DFT results

We ran RPBE//rev-vdW-DF2 on Ru(C2H5)Cp(CO)2 adsorbed on Ru(10-15) precovered with 4.1 C2H5 per nm² (lateral cell area: 1.69 nm²) (remark: the same calculation in rev-vdW-DF2 missed its lab check on clean surfaces; it binds differently on the clean surface) and found that its weakening of adsorption relative to the clean surface (positive if weaker) is 1.74 eV.